Q: What does r2SCAN+rVV10 give for Ga2SbS4 [I4/m]?
A: The minimum gallium–sulfur bond distance d_min is 2.29 Å and the minimum antimony–sulfur bond distance d_min is 2.77 Å.

Q: What does r2SCAN+U give for CoPdO4 [Imm2]?
A: The minimum cobalt–oxygen bond distance d_min is 1.86 Å and the minimum palladium–oxygen bond distance d_min is 1.93 Å.

Task: estimate the r2SCAN+U result for Pu2Br3F2 [C2/m].
Answer: minimum plutonium–fluorine bond distance d_min 2.39 Å and minimum plutonium–bromine bond distance d_min 2.99 Å

Task: estimate the r2SCAN+rVV10 result for NaCaHgBi [F-43m].
Answer: minimum calcium–mercury bond distance d_min 3.29 Å, minimum sodium–bismuth bond distance d_min 3.29 Å and minimum sodium–mercury bond distance d_min 3.29 Å

Task: estimate the r2SCAN result for PdSn2 [I4_1/acd].
Answer: minimum palladium–tin bond distance d_min 2.83 Å

Q: What does r2SCAN+U give for KU3O9 [Cmmm]?
A: The minimum uranium–oxygen bond distance d_min is 2.03 Å and the minimum potassium–oxygen bond distance d_min is 2.87 Å.

Q: What does r2SCAN give for Y2Cu3Ga5 [P-4m2]?
A: The minimum copper–gallium bond distance d_min is 2.40 Å, the nearest-neighbour Ga–Ga distance is 2.44 Å and the minimum yttrium–gallium bond distance d_min is 3.14 Å.

Task: estimate the r2SCAN+U result for FePdO4 [I4_1md].
Answer: minimum iron–oxygen bond distance d_min 1.89 Å and minimum palladium–oxygen bond distance d_min 1.97 Å

Task: estimate the r2SCAN result for Ca2TlN [Cmcm].
Answer: minimum calcium–nitrogen bond distance d_min 2.36 Å and nearest-neighbour Tl–Tl distance 3.04 Å

Task: estimate the r2SCAN result for LiEuF3 [Pm-3m].
Answer: minimum lithium–fluorine bond distance d_min 1.91 Å and minimum europium–fluorine bond distance d_min 2.70 Å

Q: What does r2SCAN give for BaZnCm2S5 [I4/mcm]?
A: The minimum zinc–sulfur bond distance d_min is 2.29 Å, the d_NN(Cm–S) is 2.76 Å and the minimum barium–sulfur bond distance d_min is 3.37 Å.

Task: estimate the r2SCAN result for Mn3NiAl4 [Pmmm].
Answer: minimum nickel–aluminum bond distance d_min 2.55 Å and minimum manganese–aluminum bond distance d_min 2.59 Å

Task: estimate the r2SCAN result for Zr3Rh [P4/mmm].
Answer: minimum zirconium–rhodium bond distance d_min 2.84 Å and nearest-neighbour Zr–Zr distance 3.13 Å

Q: What does r2SCAN give for CaPdPt2O6 [Cmmm]?
A: The minimum palladium–oxygen bond distance d_min is 2.00 Å, the minimum platinum–oxygen bond distance d_min is 2.01 Å and the minimum calcium–oxygen bond distance d_min is 2.31 Å.

Task: estimate the r2SCAN result for Y2Co3Si [R-3m].
Answer: minimum cobalt–silicon bond distance d_min 2.52 Å and nearest-neighbour Y–Y distance 2.96 Å

Task: estimate the r2SCAN result for SrNp4O12 [C2/m].
Answer: minimum neptunium–oxygen bond distance d_min 1.89 Å and minimum strontium–oxygen bond distance d_min 2.65 Å

Q: What does r2SCAN give for La3YAu4 [P4/mmm]?
A: The minimum yttrium–gold bond distance d_min is 3.09 Å and the minimum lanthanum–gold bond distance d_min is 3.24 Å.

Task: estimate the r2SCAN+U result for Sr3CoNbO7 [P1].
Answer: minimum cobalt–oxygen bond distance d_min 1.87 Å, minimum niobium–oxygen bond distance d_min 1.89 Å and minimum strontium–oxygen bond distance d_min 2.32 Å

Task: estimate the r2SCAN+rVV10 result for BaZnMnTe3 [Cmcm].
Answer: minimum zinc–tellurium bond distance d_min 2.62 Å, minimum manganese–tellurium bond distance d_min 2.97 Å and minimum barium–tellurium bond distance d_min 3.50 Å

Task: estimate the r2SCAN result for FeP4 (iron tetraphosphide) [C2/c].
Answer: minimum iron–phosphorus bond distance d_min 2.18 Å and nearest-neighbour P–P distance 2.18 Å

Task: estimate the r2SCAN result for monoclinic Pt3Si.
Answer: minimum platinum–silicon bond distance d_min 2.34 Å

Q: What does r2SCAN+rVV10 give for C9H12ClCuN5O6 [P-1]?
A: The minimum oxygen–hydrogen bond distance d_min is 0.97 Å, the minimum carbon–hydrogen bond distance d_min is 1.08 Å, the minimum oxygen–nitrogen bond distance d_min is 1.24 Å, the minimum carbon–nitrogen bond distance d_min is 1.28 Å, the nearest-neighbour C–C distance is 1.38 Å and the minimum carbon–chlorine bond distance d_min is 1.74 Å.

Q: What does r2SCAN give for Fe3Ge2 [P-6m2]?
A: The minimum iron–germanium bond distance d_min is 2.31 Å and the nearest-neighbour Fe–Fe distance is 2.41 Å.

Task: estimate the r2SCAN+U result for PbAcCu2F8 [I-4].
Answer: minimum copper–fluorine bond distance d_min 1.98 Å, minimum actinium–fluorine bond distance d_min 2.48 Å and minimum lead–fluorine bond distance d_min 2.51 Å

Task: estimate the r2SCAN+rVV10 result for NdTbCl3 [C2/m].
Answer: minimum terbium–chlorine bond distance d_min 2.75 Å and minimum neodymium–chlorine bond distance d_min 2.78 Å

Q: What does r2SCAN give for Sr2AuN [R-3m]?
A: The minimum strontium–nitrogen bond distance d_min is 2.62 Å and the minimum strontium–gold bond distance d_min is 3.26 Å.

Q: What does r2SCAN+rVV10 give for C13H12N2O4 [P2_1]?
A: The minimum carbon–hydrogen bond distance d_min is 1.08 Å, the minimum carbon–oxygen bond distance d_min is 1.22 Å, the minimum carbon–nitrogen bond distance d_min is 1.32 Å and the nearest-neighbour C–C distance is 1.38 Å.

Q: What does r2SCAN give for VNi [P4/mmm]?
A: The nearest-neighbour Ni–Ni distance is 2.50 Å and the nearest-neighbour V–V distance is 2.50 Å.

Task: estimate the r2SCAN result for FrCrN2 [Fd-3m].
Answer: minimum chromium–nitrogen bond distance d_min 1.79 Å and minimum francium–nitrogen bond distance d_min 3.43 Å

Q: What does r2SCAN give for B19 AuCd [Pmma]?
A: The minimum gold–cadmium bond distance d_min is 2.91 Å.

Task: estimate the r2SCAN result for ScHfNi2Al4 [Amm2].
Answer: minimum nickel–aluminum bond distance d_min 2.40 Å, minimum hafnium–nickel bond distance d_min 2.61 Å and minimum scandium–nickel bond distance d_min 2.61 Å

Q: What does r2SCAN give for BaSnO3 [Pnma]?
A: The minimum tin–oxygen bond distance d_min is 1.93 Å and the minimum barium–oxygen bond distance d_min is 2.62 Å.